Compound	Case	Theory	Remark	Result
the reaction CH3N(C)CHCH(O)N(CH3)CH3* → CH3N(C)CHCH(O)N(CH2)CH3* + H* on Co(0001)	-	rev-vdW-DF2	not checked against measurements	reaction energy with each species adsorbed separately 0.02 eV
reaction Ti(CH3)2Cp2* → Ti(CH2)(CH3)Cp2* + H* on Si/Ti-terminated Ti5Si3(0001)	-	r²SCAN+rVV10//rev-vdW-DF2	this method puts whole depositions too far uphill; run without spin, with rev-vdW-DF2's change with spin added; the program warned about an electronic state; a bond is so stretched that an adsorbate may be little more than its pieces; an adsorbate's ring lies on the surface, and has nearly left its metal	reaction energy with each species adsorbed separately -1.88 eV
aminated monoclinic HfO2(001), with 3.8 bridging NH2 and 3.8 bridging OH per nm²	reaction N-H* + MoO2Cl2 → N-MoO2Cl* + HCl (first ligand exchange), 1.06 nm² cell	RPBE//r²SCAN+rVV10	not checked against measurements	reaction energy ΔE, separated reactants → separated products, at the most favorable site found 0.54 eV
reaction Co(iPr-dad)2* → Co(iPr-dad)* + iPr-dad* on Co/Si-terminated CoSi2(110)	iPr-dad: 1,4-diisopropyl-1,4-diazabutadiene	optB88-vdW//rev-vdW-DF2	this method puts whole depositions too far uphill	reaction energy with each species adsorbed separately -3.66 eV
Cu(CH3C(O)CHC(CH2)O)* → Cu* + CH3C(O)CHC(CH2)O* at the Al/Cu-terminated η2-CuAl(001) surface, with axes labelled so that b < c < a	-	rev-vdW-DF2	this method puts whole depositions too far uphill	reaction energy with each species adsorbed separately -0.10 eV
reaction Rh(EtCp)(chd)* → Rh(cyclo[C(CHCH3)CHCHCHCH])(chd)* + H* on Rh(100)	chd: 1,3-cyclohexadiene	rev-vdW-DF2	this method puts whole depositions too far uphill; a bond is so stretched that an adsorbate may be little more than its pieces; an adsorbate's ring lies on the surface, and has nearly left its metal	reaction energy with each species adsorbed separately -3.17 eV
AlHCl(a) → AlCl(a) + H(a) on the Al-terminated (100) face of NiAl	-	optB88-vdW//rev-vdW-DF2	this method puts whole depositions too far uphill	reaction energy with each species adsorbed separately -0.34 eV
bare W(110) facet	reaction Et* + H* → C2H6 (ligand's removal by adsorbed hydrogen; following C2H6 → Et* + H*), 1.13 nm² cell	r²SCAN+rVV10	not checked against measurements	reaction energy including product desorption 1.36 eV; reaction energy to the adsorbed products, before desorption 1.04 eV; desorption energy of the gaseous product 0.32 eV
reaction Zr(MeCp)2* → Zr(cyclo[C(CH2)CHCHCHCH])(MeCp)* + H* on Si-terminated ZrSi2(021) (axes c < a < b)	-	RPBE//rev-vdW-DF2	this method puts whole depositions too far uphill	reaction energy with each species adsorbed separately -0.11 eV
otherwise H-covered 3C-SiC(001)-2×1	reaction SiH3* + H* → SiH2* + H2(g) (elimination from an adsorbed fragment; the group's H leaves with the other site's H) at the two atoms of one dimer (Si-SiH3 and Si-H), 1.52 nm² cell	rev-vdW-DF2//r²SCAN+rVV10	not checked against measurements; the path's product lies well above the lowest	reaction energy including product desorption 2.54 eV; reaction energy to the adsorbed products, before desorption 2.46 eV; desorption energy of the gaseous product 0.08 eV
otherwise clean 1 ML Ge/Si(001)-(2×1)	reaction SiHCl* → SiCl* + H* (decomposition of an adsorbed fragment; the group's H moves to a surface Ge atom that is bonded to its site) bridging neighbouring atoms of two dimers in one row (Ge and Ge), 2.36 nm² cell	rev-vdW-DF2//r²SCAN+rVV10	not checked against measurements; the reference surface relaxed to a lower form	ΔE_rxn 0.13 eV; reaction energy into the product at the optimal site identified -0.20 eV
Al(CH3)2BrCl* → Al(CH3)2Cl* + Br* on the Al-terminated D0₂₃ ZrAl3(110) surface	-	RPBE//rev-vdW-DF2	this method puts whole depositions too far uphill	reaction energy with each species adsorbed separately -0.25 eV
Si(100)-(2×1), with one H on each dimer atom	etch step (*Si)2(*SiH)Si(OH) + OH(g) → Si-O-Si, with the radical bridging the two atoms whose bond has parted (OH• breaking the Si-Si back bond), 1.18 nm² cell	r²SCAN+rVV10	not checked against measurements; the product isn't quite the equation's	ΔE_rxn (separated reactants → product, most favourable site found) -2.53 eV
hydrogen-terminated Ge(001)-2×1 surface	reaction Cl(g) + H* → HCl(g) (abstraction by a radical) at a surface Sn atom next to Ge, 2.56 nm² cell	r²SCAN+rVV10	not checked against measurements	reaction energy ΔE, separated reactants → separated products -1.77 eV; energy of reaction from isolated reactants to adsorbed products, before any product desorbs -1.97 eV; desorption energy of the gaseous product 0.20 eV
SiH3CH3(ads) → CH3(ads) + SiH3(ads) on the Si-terminated (111) surface of NiSi2 at a PF3 precoverage of 1.7 nm⁻²	1.15 nm² cell	optB88-vdW//rev-vdW-DF2	not checked against measurements; an adsorbed state may be short-lived	reaction energy with each species adsorbed separately -0.93 eV
Ru(0001) with a terrace O coverage of 4.0 nm⁻²	etch step *RuO3 + *O → RuO4(g) (the Ru is an adatom, and takes O from the terrace), 1.01 nm² cell	RPBE//r²SCAN+rVV10	not checked against measurements; other bonds change too	net reaction energy after product desorption 2.78 eV; reaction energy to the adsorbed products, before desorption 1.05 eV; product desorption energy 1.72 eV; ΔE_des of the volatile product from its most stable adsorbed configuration located 2.18 eV